Simulation summary

## Ga2Al3 [C2/m], Li substituting for Ga, 1 in 12
SevenNet-0 (machine-learned potential) results
substitution energy: -0.47 eV

## ordered TiW0.5Mo0.5Si2 [Pmm2], scandium on the titanium site (next to 4 Mo, 6 Si and 2 Ti), 1 of 8 replaced
PET-OMat-S (machine-learned potential) results
substitution energy: 0.43 eV